crystal  symmetry  method  hole effective mass m_h* harmonically averaged over directions [m_0]  energy relative to the composition-weighted average of MgCdS2 and MgZnS2 in their Cm forms [meV per atom]
monoclinic ordered Mg0.5Zn0.25Cd0.25S  Cm, monoclinic  r²SCAN  0.652  2.580